Crystal; Case; Method; Remark; Result
L12 Al₃Sc Σ5 (210)[001] STGB containing Ni substituted for Al; areal solute density 2.68 atoms/nm²; PBEsol + Landauer transport; "the same calculation in r2SCAN missed its lab check on pure metals' clean boundaries; may not be converged"; "solute-induced increase in specific grain boundary resistance 0.88 fΩ m²; specific resistance 2.36 fΩ m²; mean electron reflection probability 57.7 %; area-normalized Landauer conductance 0.2447 ×10¹⁵ S/m²"
Al at the Σ7(321)[1̄11] symmetric tilt GB in bcc Mo; Mo-site substitution, solute areal density 2.69 nm⁻²; PBEsol + Landauer transport; "the same calculation in r2SCAN missed its lab check on pure metals' clean boundaries; may not be converged"; "solute-induced increase in specific grain boundary resistance 0.277 fΩ m²; specific resistance 1.02 fΩ m²; mean electron reflection probability 55.6 %; area-normalized Landauer conductance 0.5473 ×10¹⁵ S/m²"
N at the asymmetric 104° grain boundary (2 -3 5)/(-1 0 -1) in MnP-type NiSi; lowest-energy decoration found, 3.16 solute atoms per nm²; LAK + Landauer transport; "the same calculation in r2SCAN missed its lab check on pure metals' clean boundaries; the solute changed the boundary's structure; a lower structure may exist; may depend on the cell's size; may not be converged"; "solute-induced increase in specific grain boundary resistance 0.46 fΩ m²; specific resistance 2.47 fΩ m²; R̄ (incident from (2 3̄ 5) grain) 58.1 %; R̄ (incident from (1̄ 0 1̄) grain) 61.0 %; area-normalized Landauer conductance 0.2409 ×10¹⁵ S/m²"
NiAl (CsCl structure) Σ3 (112)[11̄0] STGB containing Ag substituted for Ni; areal solute density 1.24 atoms/nm²; PBEsol + Landauer transport; "the same calculation in r2SCAN missed its lab check on pure metals' clean boundaries; may not be converged"; "solute-induced increase in specific grain boundary resistance 0.004 fΩ m²; specific resistance 0.284 fΩ m²; mean electron reflection probability 23.0 %; area-normalized Landauer conductance 0.8093 ×10¹⁵ S/m²"
interstitial H at the Σ3 (111)[11̄0] symmetric tilt grain boundary in CsCl-type RuAl; areal solute density 6.49 atoms/nm²; r2SCAN + Landauer transport; "this method missed its lab check on pure metals' clean boundaries; may not be converged"; "solute-induced increase in specific grain boundary resistance 0.24 fΩ m²; specific resistance 1.74 fΩ m²; mean electron reflection probability 70.7 %; area-normalized Landauer conductance 0.4064 ×10¹⁵ S/m²"
C guest atom in an interstitial hole of the asymmetric 64° (8 9̄ 1 12)/(3 2 5̄ 1̄8) grain boundary of A3 (hcp) Ru; number 101 of 106 candidate sites, most stable first, ranked by a machine-learned force field, solute areal density 0.8 nm⁻²; r2SCAN + Landauer transport; this method missed its lab check on pure metals' clean boundaries; "solute-induced increase in specific grain boundary resistance 0.061 fΩ m²; specific resistance 0.753 fΩ m²; R̄ (incident from (8 9̄ 1 12) grain) 55.6 %; R̄ (incident from (3 2 5̄ 1̄8) grain) 57.4 %; area-normalized Landauer conductance 0.7508 ×10¹⁵ S/m²"
S substituting for Si at the (131) twin boundary in C54 TiSi2; 1.37 solute atoms per nm², with a the shortest axis and c the longest; PBEsol + Landauer transport; "the same calculation in r2SCAN missed its lab check on pure metals' clean boundaries; may not be converged"; "solute-induced increase in specific grain boundary resistance 0.2 fΩ m²; specific resistance 2.12 fΩ m²; mean electron reflection probability 56.9 %; area-normalized Landauer conductance 0.2684 ×10¹⁵ S/m²"
Si in fcc Rh (at the Σ5 (001) twist GB); Rh-site substitution, solute areal density 1.38 nm⁻²; r2SCAN + Landauer transport; "this method missed its lab check on pure metals' clean boundaries; may not be converged"; "solute-induced increase in specific grain boundary resistance 0.019 fΩ m²; specific resistance 0.418 fΩ m²; mean electron reflection probability 49.9 %; area-normalized Landauer conductance 1.194 ×10¹⁵ S/m²"
Ni substituting for Al at the (101)[010] symmetric tilt grain boundary in θ-CuAl₂; areal solute density 1.08 atoms/nm²; LAK + Landauer transport; "the same calculation in r2SCAN missed its lab check on pure metals' clean boundaries; a lower structure of the clean boundary exists; may not be converged"; "solute-induced increase in specific grain boundary resistance -0.019 fΩ m²; specific resistance 0.658 fΩ m²; mean electron reflection probability 38.6 %; area-normalized Landauer conductance 0.5872 ×10¹⁵ S/m²"
O at the Σ11 (113)[1-10] symmetric tilt grain boundary in fcc Ir; substituting for Ir, 1.17 solute atoms per nm²; PBEsol + Landauer transport; "the same calculation in r2SCAN missed its lab check on pure metals' clean boundaries; may not be converged"; "solute-induced increase in specific grain boundary resistance 0.074 fΩ m²; specific resistance 0.355 fΩ m²; mean electron reflection probability 42.1 %; area-normalized Landauer conductance 1.187 ×10¹⁵ S/m²"
N at the Σ11 (113)[1-10] symmetric tilt grain boundary in fcc Cu; interstitial, 3.14 solute atoms per nm²; r2SCAN + Landauer transport; "this method missed its lab check on pure metals' clean boundaries; may not be converged"; "solute-induced increase in specific grain boundary resistance 0.386 fΩ m²; specific resistance 0.451 fΩ m²; mean electron reflection probability 33.8 %; area-normalized Landauer conductance 0.7495 ×10¹⁵ S/m²"
Ni substituting for Co at the Σ11 (113)[11̄0] symmetric tilt grain boundary in fluorite CoSi₂; areal solute density 2.13 atoms/nm²; PBEsol + Landauer transport; "the same calculation in r2SCAN missed its lab check on pure metals' clean boundaries; the solute hardly binds there; the solute's site lies off the boundary plane; may not be converged"; "solute-induced increase in specific grain boundary resistance 0.19 fΩ m²; specific resistance 2.07 fΩ m²; mean electron reflection probability 62.6 %; area-normalized Landauer conductance 0.3030 ×10¹⁵ S/m²"
O at the Σ3(111)[11̄0] coherent twin boundary in fcc Al; interstitial segregant, 1.21 atoms/nm² of boundary; r2SCAN + Landauer transport; "this method missed its lab check on pure metals' clean boundaries; the solute hardly binds there; the solute's site lies off the boundary plane; may not be converged"; "solute-induced increase in specific grain boundary resistance 0.052 fΩ m²; specific resistance 0.187 fΩ m²; mean electron reflection probability 20.8 %; area-normalized Landauer conductance 1.108 ×10¹⁵ S/m²"